Computed values

| Formula | Space group | Case | Theory | Remark | Result |
|---|---|---|---|---|---|
| MgTiPdIn | P4mm | Ti_{In}^0 center, vs. pure elements, 32 atoms/cell | PBEsol | - | formation energy 0.24 eV |
| Hf3Rh2In3 | P31m | Ga_{In} center, substitution level 1/18 | PET-MAD-S 1.6 (machine-learned potential) | - | substitution energy -0.09 eV |
| InSb-IV | Cmcm | Sc substituting for In (site 1 of 2), 1 in 12 | MACE-MPA-0 (machine-learned potential) | - | substitution energy -1.22 eV |
| In5NP3As | Cm | (010) slab, slab thickness = 6.1 Å | PBEsol | - | electron affinity 4.41 eV |
| CaSn2 | R-3m | - | PBEsol | - | bulk modulus 40 GPa |
| LaPdGa | P-62m | (10-10) slab, slab thickness = 12.4 Å | HSE06 | - | calculated band gap 0.00 eV |
| RuNi3Al4 | Cmmm | Au_{Ru} center, substitution level 1/4 | AM05 | doubtful: it includes the strain energy of another functional's geometry | substitution energy 0.98 eV |
| RhNi4 | I4/m | (110) slab, slab thickness = 4.0 Å | PBEsol+SOC | - | density of states within about 0.2 eV of the Fermi level 2.082 states/eV per atom; largest spin moment on one atom 0.823 μB; largest orbital moment on one atom, in size 0.079 μB |